First-principles data

Calculations on amorphous (HfO2)0.38(BaO)0.37(ZrO2)0.25 with r2SCAN+rVV10 (remark: a learned potential made the glass) yield a mass density of 6.602 g/cm^3, a modulus of elasticity in tension of 76.1 GPa, a mean cation coordination number of 6.32, an average bond distance of 2.369 Å and a ΔE_form of -3.55 eV/atom.

Calculations on amorphous Si0.66Al0.17Y0.17O1.07N0.5 with r2SCAN+rVV10 (remark: a learned potential made the glass) yield a mass density of 3.214 g/cm^3, a modulus of elasticity in tension of 124 GPa, a mean cation coordination number of 4.45, an average bond distance of 1.874 Å and a ΔE_form of -2.49 eV/atom.

With r2SCAN+rVV10, we obtain for amorphous In2O3–Al2O3–SnO2 (70.9 mol% In2O3, 10.9 mol% Al2O3, 18.2 mol% SnO2) (remark: a learned potential made the glass) a mass density of 6.526 g/cm^3, a modulus of elasticity in tension of 117 GPa, a mean cation coordination number of 5.57, an average bond distance of 2.118 Å and a ΔE_form of -1.95 eV/atom.

With r2SCAN with HSE06's shift, we obtain for amorphous Hf0.5Y0.33Zr0.17O1.29N0.36 (remark: a learned potential made the glass) a theoretical E_Tauc of 3.85 eV and an index of refraction (n) for 633 nm light of 2.248.

Calculations on amorphous Ge11.5As24Sb10Se54.5 (at.%) with hybrid DFT (HSE06) (remark: a learned potential made the glass) yield a theoretical band gap excluding tail states of 2.03 eV.

Calculations on amorphous (SiO2)0.767(Al2O3)0.122(La2O3)0.041(ZnO)0.07 with r2SCAN+rVV10 (remark: a learned potential made the glass) yield a mass density of 2.861 g/cm^3, a modulus of elasticity in tension of 76.8 GPa, a mean cation coordination number of 4.29, an average bond distance of 1.784 Å and a ΔE_form of -3.01 eV/atom.

Calculations on amorphous TiO2 with DFT (r2SCAN) (remark: a learned potential made the glass) yield a low-frequency dielectric constant of 33.7.

Calculations on amorphous (La2O3)0.404(TiO2)0.279(MgO)0.25(Y2O3)0.066 with r2SCAN+rVV10 (remark: a learned potential made the glass) yield a mass density of 5.454 g/cm^3, a modulus of elasticity in tension of 91.2 GPa, a mean cation coordination number of 6.07, an average bond distance of 2.307 Å and a ΔE_form of -3.55 eV/atom.

With r2SCAN+rVV10, we obtain for amorphous Nb53Ti47 oxide (remark: a learned potential made the glass) a mass density of 4.227 g/cm^3, a modulus of elasticity in tension of 91.4 GPa, a mean cation coordination number of 5.67, an average bond distance of 1.952 Å and a ΔE_form of -3.03 eV/atom.

With DFT (r2SCAN), we obtain for amorphous Fe60Ti18B22 (at.%) (remark: a learned potential made the glass) a mass density of 6.614 g/cm^3, a mean coordination number of 12.2, an average bond distance of 2.521 Å and a ΔE_form of -0.0829 eV/atom.

Calculations on amorphous (ZrO2)0.802(Ta2O5)0.13(HfO2)0.068 with r2SCAN+rVV10 (remark: a learned potential made the glass) yield a mass density of 6.379 g/cm^3, a modulus of elasticity in tension of 121 GPa, a mean cation coordination number of 6.34, an average bond distance of 2.098 Å and a ΔE_form of -3.50 eV/atom.

Calculations on amorphous SnO2–In2O3 (80.2 mol% SnO2, 19.8 mol% In2O3) with r2SCAN with HSE06's shift (remark: a learned potential made the glass) yield an index of refraction (n) for 633 nm light of 2.094.

Calculations on amorphous Ge32Te29Se39 (at.%) with r2SCAN with HSE06's shift (remark: a learned potential made the glass) yield an index of refraction (n) for 1550 nm light of 3.130.

With r2SCAN+rVV10, we obtain for amorphous As17Te51Se32 (at.%) (remark: a learned potential made the glass) a mass density of 5.180 g/cm^3, a modulus of elasticity in tension of 17.2 GPa, a mean coordination number of 2.31, an average bond distance of 2.629 Å and a ΔE_form of 0.0713 eV/atom.

Calculations on amorphous (GeO2)0.675(Ta2O5)0.325 with DFT (r2SCAN) (remark: a learned potential made the glass) yield a low-frequency dielectric constant of 11.1.

Calculations on amorphous In20Ge9Te31Se40 (at.%) with r2SCAN+rVV10 (remark: a learned potential made the glass) yield a mass density of 5.362 g/cm^3, a modulus of elasticity in tension of 24.3 GPa, a mean coordination number of 3.03, an average bond distance of 2.668 Å and a ΔE_form of -0.274 eV/atom.